Simulation summary

crystal	space group	functional	result
Na₂ZrGe₂O₇	P1̄, #2	r2SCAN meta-GGA	nearest neighbours (Ge–O) 1.72 Å; nearest neighbours (Zr–O) 2.05 Å; nearest neighbours (Na–O) 2.32 Å
SrPdNpO6	P-31c	r2SCAN meta-GGA	mean Bader basin volume (Sr) 17.7 Å³; mean Bader basin volume (Pd) 11.1 Å³; mean Bader basin volume (Np) 14.2 Å³; mean Bader basin volume (O) 15.2 Å³
FePt₄Zn₃	Pmma, #51	r2SCAN meta-GGA	electrons per atom (filled shells, Fe 3d) 6.4; band centre from the Fermi level (filled shells, Fe 3d) -3.90 eV; electrons per atom (filled shells, Pt 5d) 9.2; band centre from the Fermi level (filled shells, Pt 5d) -3.50 eV; electrons per atom (filled shells, Zn 3d) 10; band centre from the Fermi level (filled shells, Zn 3d) -7.44 eV
Sc₆Pb₅	Ibam, #72	r2SCAN meta-GGA	mean Bader basin volume (Sc) 13.4 Å³; mean Bader basin volume (Pb) 38.0 Å³